DFT results

- hydroxylated monoclinic HfO2(-111), with 2.3 terminal OH and 2.3 bridging OH per nm², Hf atom (in C5H6HfO; bonded to O and 5 C, and to 3 O of the surface) of the adsorbed product of the step (O)2Hf(C5H5)(NMe2)* + H2O → (O)2Hf(C5H5)(OH)* + HNMe2 (earlier: HfCp(NMe2)3 binds at O-H and loses NMe2 as HNMe2, then the grafted group loses NMe2 as HNMe2 to another O-H), coverage 0.76 per nm²: r²SCAN on r²SCAN+rVV10 geometries (remark: the product may have lower forms) ground-state partial charge on Hf from Bader analysis 2.46 e, Bader charge of Hf with the core hole (hole charge included) 2.51 e, increase in the adsorbate's Bader electron population with the core hole (an overestimate of the charge transfer) 0.51